{"formula": "interstitial hydrogen close to the interface between Al2SiO5 and GaN(0001)", "case": "2.8 Å into the amorphous Al2SiO5 from interface 2, the N face, (000-1), of GaN against Al2SiO5, bonded to 1 O at charge +1, bonded to 1 Al at charge -1", "xc": "TASK", "remark": "one site in one model; its depth differs with its charge; the same calculation in HSE06 missed its lab check", "+1/-1 CTL relative to the GaN VBM [eV]": 2.36}
{"formula": "O vacancy plus F close to the interface between SiO2 and a polar face of GaN", "case": "1.2 Å into the amorphous SiO2 from interface 1, the Ga face, (0001), of GaN against SiO2", "xc": "HSE06", "remark": "one site in one model; a metastable level; includes a wider rearrangement of the stack; this method missed its lab check", "0/-1 CTL relative to the GaN VBM [eV]": 2.90}
{"formula": "an N vacancy with added H and F near the interface of Si3N4 on the polar faces of GaN", "case": "1.2 Å into the amorphous Si3N4 from interface 1, the Ga face, (0001), of GaN against Si3N4", "xc": "HSE06", "remark": "one site in one model; this method missed its lab check", "+3/+1 CTL relative to the GaN VBM [eV]": 1.44}
{"formula": "V_O defect in the interface region of HfO2 on GaN(0001)", "case": "0.8 Å into the amorphous HfO2 from interface 1, the Ga face, (0001), of GaN against HfO2, at a site bonded to 1 Ga + 2 Hf", "xc": "HISS", "remark": "one site in one model; includes a wider rearrangement of the stack; not converged with the cell's size; a lower structure may be missing; the same calculation in HSE06 missed its lab check", "+2/0 CTL relative to the GaN VBM [eV]": 2.43}
{"formula": "V_O defect in the interface region of Al2O3 on GaN(0001)", "case": "2.7 Å into the amorphous Al2O3 from interface 1, the Ga face, (0001), of GaN against Al2O3", "xc": "r²SCAN", "remark": "one site in one model; one charge is only metastable; a nearby site is lower; a lower state of another sort isn't counted; the carrier is trapped on other atoms nearby; the same calculation in HSE06 missed its lab check", "+1/0 CTL relative to the GaN VBM [eV]": 2.42}
{"formula": "N vacancy with added 2 H near the interface of pseudomorphic Al0.25Ga0.75N on GaN(0001)", "case": "1.6 Å into the GaN from interface 1, the Ga face, (0001), of GaN against Al0.25Ga0.75N", "xc": "HSE06", "remark": "one site in one model; one charge is only metastable; this method missed its lab check", "+1/0 CTL relative to the GaN VBM [eV]": 3.37, "+1/-1 CTL relative to the GaN VBM [eV]": 3.27}